Simulation summary

formula	symmetry	method	result
ZrCu₆Si₂	P4/mmm	r2SCAN	average Zr Bader charge 1.61 e; average Cu Bader charge -0.12 e; average Si Bader charge -0.44 e
AuNb₂S₆	C2/m	r2SCAN+rVV10	average Au Bader charge 0.23 e; average Nb Bader charge 1.92 e; average S Bader charge -0.68 e
Sc2Ni3Rh	R-3m	r2SCAN	average Sc Bader charge 1.53 e; average Ni Bader charge -0.60 e; average Rh Bader charge -1.25 e
TiNi₁₂Ga₃	P4/mmm	r2SCAN	average Ti Bader charge 1.45 e; average Ni Bader charge -0.23 e; average Ga Bader charge 0.45 e
EuZrSe3	Pnma	r2SCAN	average Eu Bader charge 1.53 e; average Zr Bader charge 2.03 e; average Se Bader charge -1.18 e
CsCu3Sc2S5	Cmcm	r2SCAN	average Cs Bader charge 0.78 e; average Cu Bader charge 0.49 e; average Sc Bader charge 1.85 e; average S Bader charge -1.19 e
MnTe2O5	P42/nbc	r2SCAN+U	average Mn Bader charge 1.58 e; average Te Bader charge 2.38 e; average O Bader charge -1.27 e
Ca₂AgGe	P4/mmm	r2SCAN	average Ca Bader charge 1.34 e; average Ag Bader charge -1.09 e; average Ge Bader charge -1.60 e